Calculated properties

compound, space group, system, functional, remark, result
chlorine substituting for oxygen in amorphous gallium zinc oxide with Ga:Zn = 2:1, -, "charge +1, as a chloride ion, with Cl bonded to Ga at 2.23 Å, Zn at 2.39 Å, Ga at 2.61 Å", r²SCAN, a learned potential made the glass, wavenumber of the highest harmonic normal mode of the defect in a frozen host 348 cm^-1; Bader charge of that Cl -0.65 e
a-Ga-Zn-O (cation ratio Ga:Zn = 1:2), -, "Zn atom (bonded to 3 O; to 4 O without the defect; 1.93 Å from the defect) at an O vacancy holding one H (charge -1; as H on metal; the missing O was bonded to 1 Ga and 3 Zn; nearest metals Zn at 1.7 Å, Ga at 1.9 Å, Zn at 1.9 Å, Zn at 2.0 Å and Zn at 3.5 Å)", HSE06 on r2SCAN geometries, "such values missed their lab check; a learned potential made the glass; it may ionize in a larger cell; metals trap two of the electrons, and in HSE06 such forms are almost never as stable as charge +1; the sign means little, as η is near 1", ⁶⁷Zn C_Q -16.3 MHz
Sn–O bond cleavage by F⁻ in the tin silicate cluster model Sn(OH)₃-OSi(OH)₃ in aqueous solution, -, "3 further explicit waters, etchant at 1 mol/L, a path on which the metal first binds the new group", ωB97M-V/C-PCM//B3LYP-D4, "this method missed its lab check; includes the metal's uptake of water; the metal may hold too few waters; forms with a further bridge, which can be much lower, were left out", Gibbs free energy of the reactant complex relative to the separated reactants at 25 °C -69.4 kJ/mol
"(2×1)-O on Mo(110), 0.5 ML, threefold hollow adsorption", -, "band of the antisymmetric Mo-O stretch of O bonded to three Mo (the higher in wavenumber of 2 such; 8 modes per cell), 1.1 nm² cell", GGA-PBEsol, not checked against measurements, IR intensity per cell from the dynamic dipole normal to the surface 0.8 km/mol
bare In0.5Ga0.5As(110), -, "F atom (bonded to In of the surface) of reacted SF6 (split into F3S (with no bond to the surface), F (on In), F (on As) and F (on Ga)), coverage 0.69 per nm²", PBEsol ΔSCF on r2SCAN+rVV10 geometries, "its lab check passed, but had no case like this; the alloy is an ordered stand-in; other products may be lower", "F 1s binding energy (referenced to the vacuum level of the adsorbate-free surface, calibrated to one measured line) 689.16 eV"
ZrSSe-over-SnS₂ heterostructure (Se-Zr-S upward) with a top-layer displacement of 7/12 along the long cell diagonal relative to AbC CaB stacking, -, "sites lettered from the bottom, anions in capitals, strained to a common lattice, AbC AbC is at 1/3", r2SCAN+rVV10, not checked against measurements, stacking energy relative to AbC AbC 19.54 meV per unit cell; interlayer separation measured between the facing planes of atoms 3.192 Å; electrostatic potential jump from the vacuum below to the vacuum above 76.5 mV
pristine GaN (101̄0) facet, -, "surface N atom (bonded to 3 Ga, and to Si of the adsorbate; 0.2 Å above the adsorbate-free surface's top heavy atom) beside intact adsorbed Si2Cl6, coverage 1.01 per nm²", PBEsol ΔSCF on r2SCAN+rVV10 geometries, "its lab check passed, but had no case like this; partly dissociated, with a bond stretched by over 18%; at best metastable, as a reacted form is lower", "N 1s binding energy (referenced to the vacuum level of the adsorbate-free surface, calibrated to one measured line) 402.98 eV; N 1s chemical shift referenced to the substrate's own N 1s line 0.90 eV"
AlPt, "P2₁3, No. 198", "freestanding [100]-oriented nanowire, 2.1 nm in diameter,, 116 atoms per repeat, as Al58Pt58, 300 K, current along the wire", r²SCAN, not checked against measurements; the k-mesh may miscount a channel, ballistic conductance Gb with EF shifted by -0.2 eV 8.06 G₀; ballistic conductance Gb with EF shifted by -0.1 eV 7.81 G₀; ballistic conductance Gb with EF shifted by +0.1 eV 5.25 G₀; ballistic conductance Gb with EF shifted by +0.2 eV 5.73 G₀
gas-phase dissociative ionization e⁻ + CoCp(C2H4) → Co(C2H4)⁺ + Cp + 2 e⁻, -, -, CCSD(T)//ωB97X-D3(BJ), not checked against measurements; spin-contaminated, thermodynamic threshold energy at 0 K 10.52 eV
gas-phase oxidative addition Rh(C2H4)Cp + Cl2 → Rh(C2H4)CpCl2, -, -, ωB97X-D3(BJ), -, ΔS_rxn at 298 K and 1 bar -151.5 J/(mol K); ZPE contribution to the enthalpy of reaction 10.4 kJ/mol
3-atom Sn cluster on Si(100)-(2×1):H with one H on each dimer atom, -, -, r2SCAN+rVV10, "this method missed its lab check; reactions weren't searched for, so a lower one may exist", energy of the surface-bond-breaking configuration relative to the lowest-energy intact configuration -1.08 eV
amorphous In-Zn oxide (In:Zn = 5:1), -, "O atom (bonded to 3 In and 1 Zn; 3.74 Å from the defect) at interstitial H (charge -1; as H on metal; nearest metals In at 1.9 Å, In at 1.9 Å, In at 3.1 Å, In at 3.3 Å and Zn at 3.4 Å)", r²SCAN, "not checked against measurements; a learned potential made the glass; usually not the lowest form at this charge; without the cell's charged background, about 0.2 eV higher per unit of positive charge; with the core hole its sign may differ", initial-state chemical shift of the O 1s binding energy from its mean in the defect-free film 0.08 eV; initial-state ΔBE(O 1s) vs. the same atom without the defect -0.07 eV
amorphous Ga-Zn oxide (Ga:Zn = 1:5), -, "Zn atom (bonded to 4 O; 3.06 Å from the defect) at an O vacancy holding two H (charge +2; as one H on metal and a hydroxyl; the missing O was bonded to 4 Zn; nearest metals Zn at 1.9 Å, Zn at 1.9 Å, Zn at 2.3 Å, Zn at 2.9 Å and Zn at 3.1 Å)", HSE06 on r2SCAN geometries, such values missed their lab check; a learned potential made the glass, ⁶⁷Zn C_Q 18.7 MHz
"HF attack, with H₃O⁺, on the Si-Si bond of Si(OH)F-Si in water, at an edge site of a ten-atom Si cluster capped with H that models a Si(100) surface", -, "3 further explicit waters, etchant at 1 mol/L, its parts already together, a second alternative to the lowest path found, associative path", r2SCAN-D4/SMD//B3LYP-D4, this method missed its lab check, Gibbs free energy of activation ΔG‡ at 25 °C for the greatest climb from the reactants or any previously reached minimum 91.1 kJ/mol
bond scission in Si₃H₈* giving SiH₃SiH₂* and SiH₃* on the Si-terminated (111) facet of NiSi₂ bearing 15.6 Si adatoms per nm², -, 1.15 nm² cell, RPBE//rev-vdW-DF2, "the reactant is unbound in this method, so this means little", forward activation barrier from the adsorbed reactant 1.30 eV
amorphous TeO2, -, "reaction Te-O + NH3 → Te-NH2 + H-O of one molecule with one Te-O bond, at one 1.84 Å bond picked for a low transition state, with the attacked Te bonded to 4 O, and the leaving O to 1 Te", r2SCAN+rVV10, a learned potential made the glass; the attacked bond doesn't fully break, ZPE(TS) − ZPE(free gas) − ZPE(empty glass) 0.02 eV; zero-point contribution to the energy of reaction (referenced to the isolated molecule and pristine glass) 0.12 eV